We ran HSE06+D3 on TiCu₄S₄ (space group I-42m, no. 121) and found that its formation energy is -0.70 eV per atom.

We ran r²SCAN+rVV10 on rock-salt LaO and found that its formation energy is -3.13 eV per atom.